Simulation summary

CoPtNi4 (Pm)
functional: DFT-HSE06
mean density of states in a window of roughly ±0.2 eV centred on EF: 0.214 states/eV per atom
spin polarization ratio near the Fermi energy: -1.27 %
maximum atom-resolved spin moment: 2.132 μB

Rh₃PtAl₄ (Pmmm)
functional: DFT-HSE06
mean density of states in a window of roughly ±0.2 eV centred on EF: 0.214 states/eV per atom
Voigt–Reuss–Hill shear modulus: 106.5 GPa
Young's modulus (Voigt–Reuss–Hill average): 273.9 GPa
polycrystalline Poisson's ratio ν (Hill average): 0.286
polycrystalline P-wave velocity: 6.128 km s⁻¹
aggregate shear-wave velocity VS: 3.356 km s⁻¹

SrPdAuAsSb (P4/nmm)
functional: DFT-HSE06
mean density of states in a window of roughly ±0.2 eV centred on EF: 0.292 states/eV per atom

ScTe (P6₃/mmc), biaxially strained by +1% in the (0001) plane
functional: DFT-r2SCAN
mean density of states in a window of roughly ±0.2 eV centred on EF: 0.600 states/eV per atom
total energy per atom referenced to zero strain: 1.358 meV per atom
mean biaxial stress (tension positive): 0.865 GPa

CeAu₂Ga₂ (I4/mmm)
functional: OFR2
mean density of states in a window of roughly ±0.2 eV centred on EF: 0.879 states/eV per atom
spin polarization ratio near the Fermi energy: 39.32 %
maximum atom-resolved spin moment: 0.858 μB

Ti₂CoPd₂Si₄ (P3̄m1)
functional: WC
mean density of states in a window of roughly ±0.2 eV centred on EF: 0.591 states/eV per atom

Ag2Cu2Zn (R-3m)
functional: WC
mean density of states in a window of roughly ±0.2 eV centred on EF: 0.282 states/eV per atom

CuIn₃ (Pm3̄m)
functional: DFT-r2SCAN
mean density of states in a window of roughly ±0.2 eV centred on EF: 0.440 states/eV per atom
average vF: 12.73 10⁵ m/s